originally bare β-Si3N4(10-10) where 2 N were replaced by 3 O at 3.0 per nm², recoil ejection of Si from the surface, outward normal recoil of Si (1 Si-N, 3 Si-O surface bonds, depth 1.04 Å below the top atom), cell area 1.32 nm², 0 K by r2SCAN molecular dynamics (remark: not checked against measurements) -> est. post-escape outward K.E. of Si (recoil energy 22.08 eV) 0.91 eV, est. post-escape outward K.E. of Si (recoil energy 26.02 eV) 5.37 eV